[r2SCAN] YAG (Y3Al5O12) [Ia-3d]: G = 113 GPa, Young's modulus = 283 GPa; vs expt.: shear modulus = 115.7 GPa (ceramic), Young's modulus = 280 GPa (garnet, cubic)
[r2SCAN] tetragonal NaBeP [#129]: G = 41 GPa, Young's modulus = 98 GPa
[r2SCAN] hexagonal ZrBr₂ [#194]: G = 16 GPa, Young's modulus = 40 GPa
[r2SCAN] tetragonal Mg₉Zn₃N₈ [#123]: G = 31 GPa, Young's modulus = 82 GPa
[r2SCAN] orthorhombic BeB₂ [#63]: G = 170 GPa, Young's modulus = 386 GPa; vs expt.: BeB2 (P6/mmm): shear modulus = 154 GPa (ceramic, contains a small amount of Be2B, sample density 2.25 g/cm3)
[r2SCAN+rVV10] zinc-blende GaAs [#216]: G = 48 GPa, Young's modulus = 118 GPa; vs expt.: shear modulus = 46.6 GPa, Young's modulus = 123 GPa
[r2SCAN+rVV10] orthorhombic KAuS [#63]: G = 11 GPa, Young's modulus = 27 GPa
[r2SCAN] orthorhombic CdZnTeI₂ [#44]: G = 7 GPa, Young's modulus = 18 GPa
[PBEsol] LiMgAu2Sn2 [P-4m2]: G = 22 GPa, Young's modulus = 61 GPa
[r2SCAN] orthorhombic CsNa₂Sn₂Cl₇ [#42]: G = 7 GPa, Young's modulus = 16 GPa
[r2SCAN] tetragonal TaW₂ [#139]: G = 129 GPa, Young's modulus = 336 GPa
[r2SCAN] L12 Ni₃Pd: G = 80 GPa, Young's modulus = 211 GPa